amorphous InGaZnO4 (cooled at 3 K/ps), O atom (bonded to 1 In, 1 Ga and 1 Zn at 1.81 to 2.18 Å), defect-free, quenched sample 2 by HSE06 on r2SCAN geometries (remark: such values missed their lab check; a learned potential made the glass; the sign means little, as η is near 1) => electric quadrupole coupling constant C_Q of the O-17 nucleus 3.27 MHz
H-terminated Si(110) (one H per top Si atom) with 3.2 HCl per nm² adsorbed, removal of one surface atom as SiCl2(g), 1.25 nm² cell by r2SCAN+rVV10 (remark: not checked against measurements; a rebuilt layer, which a real surface needn't reach; an upper bound) => energy of removal at the most favourable site found, using surface ligands where any are needed 1.87 eV
SiCl3F* → SiCl3* + F* on the Si-terminated tetragonal MoSi2(112) surface by RPBE//rev-vdW-DF2 => apparent activation energy relative to the gas-phase reactant 1.56 eV
a-In–Ga–Zn–O with cation ratio In:Ga:Zn = 1:2:1, O atom (neighbours Ga at 1.85 Å (which has 4 O), Zn at 1.93 Å (4 O), Zn at 1.98 Å (5 O); 2.59 Å from the defect) at interstitial H (charge 0; as H on metal; nearest metals Zn at 1.7 Å, Ga at 2.3 Å, Ga at 2.6 Å, Ga at 2.9 Å and Ga at 3.0 Å) by r2SCAN (remark: a learned potential made the glass; this form is never the stable one in HSE06) => s-like net spin within the atom's PAW radius 0.002 electrons, p spin population ρp inside the atom's PAW sphere 0.077 electrons
Cl-adsorbed RuAl(110) (θ = 8.0 Cl/nm², initially adsorbate-free surface), reaction Cl(g) → Cl(surface), 1.00 nm² cell by r2SCAN+rVV10 (remark: this method missed its lab check; r2SCAN+rVV10's magnetism here may be an artefact) => average reaction energy from zero to this coverage -3.80 eV
the gas-phase dissociative electron attachment e⁻ + TaF3Cl → TaF3⁻ + Cl by ωB97M-V//ωB97X-D3(BJ) (remark: not checked against measurements) => thermochemical onset at 0 K 3.38 eV
a-In–Ga–Zn–O with cation ratio In:Ga:Zn = 2:2:1, 13 non-hydroxyl O atoms (those within 4 Å of the defect) at interstitial H (charge +1; as a hydroxyl; nearest metals Ga at 2.2 Å, Ga at 2.5 Å, Ga at 2.7 Å, In at 2.8 Å and Ga at 3.3 Å) by r2SCAN (remark: not checked against measurements; a learned potential made the glass; without the cell's charged background, about 0.2 eV higher per unit of positive charge) => initial-state ⟨EB(defect) − EB(no defect)⟩ for the O 1s level of the same atoms 0.11 eV
t-ZrO2 (space group P42/nmc) co-doped with 6.25% Gd and 3.12% Ce on cation sites plus 1.56% compensating V_O per O site, stress-free, one quasi-random Zr29Gd2CeO63 cell by r2SCAN (remark: the same calculation in r2SCAN+rVV10 missed its lab check) => E − E_Pca2_1 1.7 meV per formula unit
bare TiN(100) slab, reaction C6H6N* + H2 → aniline + H* at a full inhibitor layer of aniline (bound by aniline → C6H6N* + ½ H2; 4.5 per nm²), 1.78 nm² cell by rev-vdW-DF2//r2SCAN+rVV10 (remark: r2SCAN+rVV10 missed its lab check on layers' densities and losses) => activation energy Ea referenced to the adsorbed state 0.48 eV, ETS relative to the separated reactants 0.30 eV, reaction energy with the products still adsorbed, referenced to the separated reactants 0.06 eV, ΔEr for non-interacting reactants going to non-interacting products 1.60 eV, E_des of the gaseous product 1.54 eV
pristine (110) facet of Mo, ordered monolayer of the carboxylic acid C13H26O2 (R-COOH → RCOO* + ½ H2, R = dodecyl), 4.09 molecules per nm², 2 per cell by rev-vdW-DF2 (remark: this kind of calculation missed its lab check; such changes were mostly too negative; a carboxylate has bent over, and binds through its carbon too) => coating-induced work function change -0.82 eV
gas-phase ion-pair formation e⁻ + MeOCH2CH2OMe → CH3OCHCH2OCH3⁺ + H⁻ + e⁻, parent molecule: 1,2-dimethoxyethane by CCSD(T)//ωB97X-D3(BJ) (remark: not checked against measurements) => thermochemical onset at 0 K 9.67 eV
β-Si3N4(0001) with 6.0 OH and 6.0 NH per nm², carrying the product of O-H* + Ru(tmm)(CO)3 → O-Ru(CO)3(tmm·H)*, H2 adsorbed, 1.50 nm² cell by transition-state theory on rev-vdW-DF2//r2SCAN+rVV10 (remark: not checked against measurements; the slab has a lower form) => decadic logarithm of the molecular desorption rate constant in s⁻¹ at 150 °C 12.9, decadic logarithm of the molecular desorption rate constant in s⁻¹ at 250 °C 12.9, decadic logarithm of the molecular desorption rate constant in s⁻¹ at 350 °C 12.8, decadic logarithm of the molecular desorption rate constant in s⁻¹ at 450 °C 12.8
H⁻ + SnH2(CF3) dissociation channel of isolated SnH3(CF3)⁻ by ωB97M-V//ωB97X-D3(BJ) (remark: not checked against measurements) => energy of dissociation at 0 K 2.70 eV
pristine ruthenium (0001) substrate, C atom (in C2H5; bonded to 2 H and C, and to 2 Ru of the surface) of reacted EtI (split into C2H5 (on Ru) and I (on Ru)), coverage 0.99 per nm² by RPBE ΔSCF on r2SCAN+rVV10 geometries (remark: its lab check passed, but had no case like this; other products may be lower) => C 1s binding energy (referenced to the Fermi level, calibrated to one measured line) 284.02 eV
aqueous cleavage of the Si-Ge bond of Si(OSiH3)3-GeH3 (a cluster model of SiGe under its native oxide) by HF, 3 further explicit waters, etchant at 1 mol/L, associative path by ωB97M-V/SMD//B3LYP-D4 (remark: this method missed its lab check; in ωB97M-V/SMD it lies below a neighboring minimum, so is no barrier from that side) => ΔG(separated reactants → H-transfer TS3) at 25 °C 31.5 kJ mol⁻¹
α-quartz silicon dioxide (P3221), Mg-P pair (MgSi–PSi), charge 0, spin 1/2, about C1 symmetry, nucleus: O with 1 Si at 1.65 Å and 1 Mg at 1.99 Å, with the most spin by DD-PBE0 on HSE06 geometries (remark: HSE06, which gave the structure, may spread the hole too far) => a_iso(¹⁷O) -56.1 MHz, uniaxial hyperfine constant b of the oxygen-17 nucleus (A∥ = a + 2b) -134 MHz, ¹⁷O CQ -15.4 MHz, site spin magnetisation (Voronoi-cell integration) 0.904 electrons
4H-carborundum, interstitial Ru atom (Ru_i), 4H polytype, charge +2, atom: C with 4 Si at 1.90 to 2.00 Å and 1 Ru at 2.22 Å, 2.2 Å from the defect by PBEsol ΔSCF on r2SCAN geometries (remark: such values missed their lab check) => C 1s core-level shift relative to the same site in the perfect crystal 1.49 eV, C 1s core-level binding energy shift relative to the average over C sites in the perfect crystal 1.51 eV
the gas-phase dissociation Sb(CF3)Cl2 → SbCl2 + CF3 by r2SCAN-D4//ωB97X-D3(BJ) (remark: not checked against measurements) => BDE at 0 K 2.10 eV
a-In–Ga–Zn–O with cation ratio In:Ga:Zn = 3:2:1, O atom (bonded to 3 In and 1 Ga at 1.95 to 2.39 Å), defect-free, quenched sample 2 by r2SCAN with semicore states (remark: such values missed their lab check; a learned potential made the glass; the sign means little, as η is near 1) => electric quadrupole coupling constant C_Q of the O-17 nucleus 1.92 MHz
post-reaction complex of the ligand exchange MoCl5 + Al(CH3)3 → Mo(CH3)Cl4 + Al(CH3)2Cl in the gas phase, doublet by ωB97X-D3(BJ) => S − ΣS(free reactants) at 298 K, 1 bar -186.5 J/(mol K), r_Cl–Al (extra reactant–reactant bond) 2.33 angstrom, Cl-Al MBO (additional reactant–reactant bond) 0.55, overall charge on the first reactant's atoms by Hirshfeld (stockholder) partitioning 0.02 e, Nα − Nβ on the first reactant fragment 1.03
first transition state along the HF-mediated Si–N hydrolysis pathway of an aqueous Si(NH2)3-N(SiH3)2 cluster representing Si3N4, 3 further explicit waters, etchant at 1 mol/L, associative path; at this point: Si-O forms by B3LYP-D4/C-PCM => Si–N distance to the leaving group 1.724 angstrom, magnitude of the imaginary wavenumber 58 1/cm, interatomic distance r(Si-O) for the developing bond 2.631 angstrom, angle between the incoming and leaving groups at the reaction center 83 degrees
wurtzite GaN doped with 8.33% B on the cation sites, (0001) film at -3% biaxial strain, one quasi-random Ga44B4N48 cell, single domain by r2SCAN+rVV10 (remark: not checked against measurements) => second-order elastic constant C11 443 GPa, second-order elastic constant C12 189 GPa, second-order elastic constant C13 116 GPa, second-order elastic constant C33 467 GPa, second-order elastic constant C44 98 GPa
Ga adatom on free-standing graphene with a tetravacancy (one C and its three nearest neighbours removed) by RPBE on r2SCAN+rVV10 geometries (remark: the same calculation in r2SCAN+rVV10 missed its lab check) => adsorption energy at the most stable site, relative to the isolated atom (positive = bound) 1.99 eV, ETS (through-sheet penetration, free atom = 0) 0.79 eV, relative energy of the deepest site (zero: adatom on pristine sheet) -1.51 eV, energy of the penetration transition state referenced to the adatom on the pristine sheet 1.27 eV
aqueous conversion of [CeCl(OH)(H2O)6]²⁺ (dodecahedral, singlet) to [CeCl(OH)(H2O)7]²⁺ (capped square antiprismatic, singlet), balanced by liquid water by ωB97M-V/SMD//B3LYP-D4 with no outer waters (remark: not checked against measurements) => ΔG⦵ at 25 °C 14.3 kJ mol⁻¹